Simulation summary

formula & space group & method & density of states within about 0.4 eV of the Fermi level [states/eV per atom] \\
\hline
Zr$_{5}$Al$_{4}$ & No. 193 & PBEsol & 0.849 \\